First-principles data

Sb2BiPTe2Se4 (Cm, No. 8) was studied in r²SCAN+D3(BJ), where its electron effective mass equals 0.27 mₑ. Within PBE0, SnHf2Se6 (P-3m1, No. 164) is found to have a computed direct band gap of 2.450 eV. Sn3Si4 (R-3m) was studied in PET-MAD-S 1.6 (machine-learned potential), where its elastic stiffness coefficient c44 equals 28.70 GPa, its ν (Hill average) equals 0.276, its estimated Vickers hardness (empirical correlation) equals 4.881 GPa, its polycrystalline P-wave velocity equals 4.967 km/s, its polycrystalline shear wave velocity equals 2.761 km/s and its elastic Debye temperature θD equals 308.2 K. AlCdLiTe3 (Cm, No. 8) was studied in GGA-PBEsol, where its static dielectric constant ε0 equals 9.6.